Within HSE06-D3(BJ)//r2SCAN+rVV10, the etch reaction PdCl2(s) + 2 H(Me2amd)(g) → Pd(Me2amd)2(g) + 2 HCl(g) (Me2amd = N,N'-dimethylacetamidinate) of PdCl₂ (bulk) in Pnnm (remark: only r2SCAN+rVV10 has a lab check's verdict) is found to have an energy of the overall reaction per atom removed of 2.27 eV.
Within DFT-r2SCAN, an O atom (bonded to 4 Ga; 3.35 Å from the defect) at interstitial H (charge -1; as a hydroxyl; nearest metals Ga at 2.5 Å, Ga at 2.6 Å, Ga at 2.9 Å, Ga at 3.2 Å and Ga at 3.2 Å) in non-crystalline Ga₂O₃ (remark: not checked against measurements; a learned potential made the glass; it may ionize in a larger cell; metals trap two of the electrons; without the cell's charged background, about 0.2 eV higher per unit of positive charge; with the core hole its sign may differ) is found to have an O 1s binding energy shift without final-state effects, relative to the O average in the defect-free film of 0.42 eV and an initial-state ΔBE(O 1s) vs. the same atom without the defect of -0.05 eV.
H migration by the interstitial mechanism in TiTaN2 in I41/amd (no tunneling, direction unspecified) was studied in r2SCAN + harmonic transition-state theory (remark: not checked against measurements; the real crystal is probably full of vacancies, unlike this ideal one; most of the impurity would be trapped at vacancies, so a measured diffusivity would be lower), where its deuterium-to-hydrogen diffusivity ratio at 100 °C equals 0.40, its deuterium-to-hydrogen diffusivity ratio at 400 °C equals 0.60 and its deuterium-to-hydrogen diffusivity ratio at 800 °C equals 0.68.
the reaction Si3H8* → SiH3SiH2* + SiH3* on Si-terminated IrSi(011) (axes b < a < c) precovered with 5.1 F per nm² (1.57 nm² of surface per periodic cell) was studied in rev-vdW-DF2 (remark: this method missed its lab check on clean surfaces' barriers; the surface itself rearranges; any barrier to entering the layer is left out; only an estimate, as no saddle converged; further bonds break past the saddle), where its TS energy vs. gas-phase reactant equals -0.67 eV.